At the PBE0-D3(BJ) level, the gas-phase reaction AlMe2(GeH3) → AlMe2 + GeH3 shows a Al-Ge distance to the leaving ligand in the reactant of 2.476 Å, a total Wiberg-Mayer bond order to the leaving ligand of 0.92, a relaxed force constant of the bond that breaks of 124 N/m, a Bader charge on the leaving ligand in the reactant of -0.68 e and an electronic dissociation energy to unrelaxed fragments of 296 kJ/mol.